Task: estimate the r²SCAN result for Y6Al2CO (Fm-3m).
Answer: 400–700 nm absorption cross section per volume of a sphere in water in the small-particle limit 15 μm²/μm³ and 700–1350 nm absorption cross section per volume of a sphere in water in the small-particle limit 3.2 μm²/μm³

Q: What does r²SCAN give for Y2RuAg2 (I4/mmm)?
A: The 400–700 nm absorption cross section per volume of a sphere in water in the small-particle limit is 20 μm²/μm³ and the 700–1350 nm absorption cross section per volume of a sphere in water in the small-particle limit is 5.5 μm²/μm³.

Task: estimate the r²SCAN result for LaNiGa2 (Cmmm).
Answer: 400–700 nm absorption cross section per volume of a sphere in water in the small-particle limit 19 μm²/μm³ and 700–1350 nm absorption cross section per volume of a sphere in water in the small-particle limit 6.8 μm²/μm³

Q: What does r²SCAN give for Ni5B2 (C2/c)?
A: The 400–700 nm absorption cross section per volume of a sphere in water in the small-particle limit is 20 μm²/μm³ and the 700–1350 nm absorption cross section per volume of a sphere in water in the small-particle limit is 4.5 μm²/μm³.

Q: What does r²SCAN give for Ca2PdPt2 (Immm)?
A: The 400–700 nm absorption cross section per volume of a sphere in water in the small-particle limit is 17 μm²/μm³ and the 700–1350 nm absorption cross section per volume of a sphere in water in the small-particle limit is 5.8 μm²/μm³.

Q: What does r²SCAN give for La4AgN (Pmmn)?
A: The 400–700 nm absorption cross section per volume of a sphere in water in the small-particle limit is 30 μm²/μm³ and the 700–1350 nm absorption cross section per volume of a sphere in water in the small-particle limit is 7.4 μm²/μm³.

Q: What does r²SCAN give for Sr2MgNi3Ge4 (P-4m2)?
A: The 400–700 nm absorption cross section per volume of a sphere in water in the small-particle limit is 28 μm²/μm³ and the 700–1350 nm absorption cross section per volume of a sphere in water in the small-particle limit is 6.6 μm²/μm³.

Task: estimate the r²SCAN result for Ni2Rh (Cmcm).
Answer: 400–700 nm absorption cross section per volume of a sphere in water in the small-particle limit 11 μm²/μm³ and 700–1350 nm absorption cross section per volume of a sphere in water in the small-particle limit 2.9 μm²/μm³

Task: estimate the r²SCAN result for La2Pd5Zn4 (Fmmm).
Answer: 400–700 nm absorption cross section per volume of a sphere in water in the small-particle limit 20 μm²/μm³ and 700–1350 nm absorption cross section per volume of a sphere in water in the small-particle limit 4.6 μm²/μm³

Task: estimate the r²SCAN result for W3Ru3Ir2 (Pmmm).
Answer: 400–700 nm absorption cross section per volume of a sphere in water in the small-particle limit 8.1 μm²/μm³ and 700–1350 nm absorption cross section per volume of a sphere in water in the small-particle limit 3.3 μm²/μm³

Q: What does r²SCAN give for Er5S7 (C2/m)?
A: The 400–700 nm absorption cross section per volume of a sphere in water in the small-particle limit is 2.8 μm²/μm³ and the 700–1350 nm absorption cross section per volume of a sphere in water in the small-particle limit is 11 μm²/μm³.

Task: estimate the r²SCAN result for ZrNb2B6 (P6/mmm).
Answer: 400–700 nm absorption cross section per volume of a sphere in water in the small-particle limit 21 μm²/μm³ and 700–1350 nm absorption cross section per volume of a sphere in water in the small-particle limit 3.8 μm²/μm³

Task: estimate the r²SCAN result for Y6BiP3S2 (C2/m).
Answer: 400–700 nm absorption cross section per volume of a sphere in water in the small-particle limit 10 μm²/μm³ and 700–1350 nm absorption cross section per volume of a sphere in water in the small-particle limit 16 μm²/μm³

Q: What does r²SCAN give for BaAg2Si2 (P4/nmm)?
A: The 400–700 nm absorption cross section per volume of a sphere in water in the small-particle limit is 27 μm²/μm³ and the 700–1350 nm absorption cross section per volume of a sphere in water in the small-particle limit is 6.7 μm²/μm³.

Q: What does r²SCAN give for Ni3Cu (I4/mmm)?
A: The 400–700 nm absorption cross section per volume of a sphere in water in the small-particle limit is 17 μm²/μm³ and the 700–1350 nm absorption cross section per volume of a sphere in water in the small-particle limit is 3.2 μm²/μm³.

Task: estimate the r²SCAN result for Y2Pt3Si2 (Pbam).
Answer: 400–700 nm absorption cross section per volume of a sphere in water in the small-particle limit 12 μm²/μm³ and 700–1350 nm absorption cross section per volume of a sphere in water in the small-particle limit 3.5 μm²/μm³

Task: estimate the r²SCAN result for Pd2Ag2Al (I4/mmm).
Answer: 400–700 nm absorption cross section per volume of a sphere in water in the small-particle limit 32 μm²/μm³ and 700–1350 nm absorption cross section per volume of a sphere in water in the small-particle limit 2.9 μm²/μm³

Q: What does r2SCAN+rVV10 give for Tl8HgO4 (C2/m)?
A: The 400–700 nm absorption cross section per volume of a sphere in water in the small-particle limit is 13 μm²/μm³ and the 700–1350 nm absorption cross section per volume of a sphere in water in the small-particle limit is 3.8 μm²/μm³.

Q: What does r²SCAN give for Pd12SnBi3 (P4/mmm)?
A: The 400–700 nm absorption cross section per volume of a sphere in water in the small-particle limit is 13 μm²/μm³ and the 700–1350 nm absorption cross section per volume of a sphere in water in the small-particle limit is 3.4 μm²/μm³.

Q: What does r2SCAN+rVV10 give for Y2Sb2O (C2/m)?
A: The 400–700 nm absorption cross section per volume of a sphere in water in the small-particle limit is 11 μm²/μm³ and the 700–1350 nm absorption cross section per volume of a sphere in water in the small-particle limit is 5.4 μm²/μm³.

Q: What does r²SCAN give for SrNiZn2 (Cmcm)?
A: The 400–700 nm absorption cross section per volume of a sphere in water in the small-particle limit is 26 μm²/μm³ and the 700–1350 nm absorption cross section per volume of a sphere in water in the small-particle limit is 6.5 μm²/μm³.

Q: What does r²SCAN give for Ba2Au4Zn3Sn (P-4m2)?
A: The 400–700 nm absorption cross section per volume of a sphere in water in the small-particle limit is 21 μm²/μm³ and the 700–1350 nm absorption cross section per volume of a sphere in water in the small-particle limit is 4.7 μm²/μm³.

Task: estimate the r²SCAN result for HfRhIrCu (Pmmm).
Answer: 400–700 nm absorption cross section per volume of a sphere in water in the small-particle limit 8.5 μm²/μm³ and 700–1350 nm absorption cross section per volume of a sphere in water in the small-particle limit 4.6 μm²/μm³

Q: What does r2SCAN+rVV10 give for LaSbS (P4/nmm)?
A: The 400–700 nm absorption cross section per volume of a sphere in water in the small-particle limit is 22 μm²/μm³ and the 700–1350 nm absorption cross section per volume of a sphere in water in the small-particle limit is 6.7 μm²/μm³.

Q: What does r²SCAN give for BaRh3Ge6 (Cmcm)?
A: The 400–700 nm absorption cross section per volume of a sphere in water in the small-particle limit is 13 μm²/μm³ and the 700–1350 nm absorption cross section per volume of a sphere in water in the small-particle limit is 6.4 μm²/μm³.

Task: estimate the r²SCAN result for PdCu2Au9 (P4/mmm).
Answer: 400–700 nm absorption cross section per volume of a sphere in water in the small-particle limit 27 μm²/μm³ and 700–1350 nm absorption cross section per volume of a sphere in water in the small-particle limit 3.1 μm²/μm³

Q: What does r²SCAN give for BaAu11Ga (C2/m)?
A: The 400–700 nm absorption cross section per volume of a sphere in water in the small-particle limit is 25 μm²/μm³ and the 700–1350 nm absorption cross section per volume of a sphere in water in the small-particle limit is 3.7 μm²/μm³.

Task: estimate the r2SCAN+rVV10 result for Hg2Tl6Te3 (P-1).
Answer: 400–700 nm absorption cross section per volume of a sphere in water in the small-particle limit 10 μm²/μm³ and 700–1350 nm absorption cross section per volume of a sphere in water in the small-particle limit 2.4 μm²/μm³

Task: estimate the r²SCAN result for Y2Pd3Pt3 (Pmmm).
Answer: 400–700 nm absorption cross section per volume of a sphere in water in the small-particle limit 9.5 μm²/μm³ and 700–1350 nm absorption cross section per volume of a sphere in water in the small-particle limit 5.7 μm²/μm³

Task: estimate the r²SCAN result for Ca2Pt3CuSn4 (P-4m2).
Answer: 400–700 nm absorption cross section per volume of a sphere in water in the small-particle limit 29 μm²/μm³ and 700–1350 nm absorption cross section per volume of a sphere in water in the small-particle limit 5.8 μm²/μm³

Task: estimate the r²SCAN result for Ca3Ag4Sn2 (C2/m).
Answer: 400–700 nm absorption cross section per volume of a sphere in water in the small-particle limit 27 μm²/μm³ and 700–1350 nm absorption cross section per volume of a sphere in water in the small-particle limit 6.8 μm²/μm³

Task: estimate the r²SCAN result for BaAu4Sn4 (C2/m).
Answer: 400–700 nm absorption cross section per volume of a sphere in water in the small-particle limit 18 μm²/μm³ and 700–1350 nm absorption cross section per volume of a sphere in water in the small-particle limit 4.5 μm²/μm³